| Formula | System | Method | Remark | Tail gauche bond count [per cell] | Mean number of adsorbate–substrate bonds [per molecule] | Average O–Ti bond length (molecule–surface) [Å] |
|---|---|---|---|---|---|---|
| clean rutile TiO$_{2}$(110) | ordered monolayer of the carboxylic acid C5H10O2 (R-COOH → RCOO* + H*, R = butyl, H* on a surface anion), 2.61 × 10¹⁴ molecules/cm², 1 per cell | rev-vdW-DF2 | sensitive to the slab's thickness | 0 | 2 | 2.08 |